Calculated properties

non-crystalline InGaZnO₄, In atom (neighbours O at 2.11, 2.12, 2.17, 2.18, 2.24 and 2.51 Å; nearest metal Ga at 3.08 Å; 5.15 Å from the defect) at an O vacancy holding one H (charge 0; as H on metal; the missing O was bonded to 2 Ga and 1 Zn; nearest metals Zn at 1.8 Å, Ga at 1.9 Å, Ga at 1.9 Å, Zn at 3.2 Å and In at 3.3 Å)
functional: r²SCAN
remark: not checked against measurements; a learned potential made the glass; it may ionize in a larger cell; this method's Ga and In couplings were 30 to 70% too small in two measured radicals; the isotropic part lacks core polarization; this form is never the stable one in HSE06
A_iso(¹¹⁵In): 242 MHz
smallest-magnitude eigenvalue of the In-115 hyperfine matrix: 238 MHz
intermediate-magnitude principal value of the ¹¹⁵In hyperfine tensor: 238 MHz
¹¹⁵In A-tensor principal value (largest by absolute value): 250 MHz

the aqueous cleavage of the Si-N bond of SiF3-N(SiH3)2 (a cluster model of silicon nitride) by acid hydrolysis with H3O⁺, 3 further explicit waters, etchant at 1 mol/L, associative path
functional: PBE0-D3(BJ)/SMD//B3LYP-D4
remark: this method missed its lab check; the change with temperature is unreliable; ωB97M-V's Si-N barriers are far below those from measured etch rates
log₁₀(k_TST/s⁻¹) per bond (80 °C, [etchant] = 1 M): 1.1
log₁₀(k_TST/s⁻¹) per bond (160 °C, [etchant] = 1 M): 1.1